Calculated properties

[DD-r2SCAN] monoclinic HfO2 (space group P21/c), C on O's site, on the O site with 3 Hf neighbours at a mean 2.08 Å, net spin 0 μB at charge +6 and 1 μB at charge +5 (remark: it has rearranged away from the named sites; one charge is never the lowest (negative U); an unsure charge correction; such values missed their lab check): vertical emission energy if radiative (electron capture at charge +6) = 1.72 eV, vertical photoionization energy (electron release from charge +5) = 5.78 eV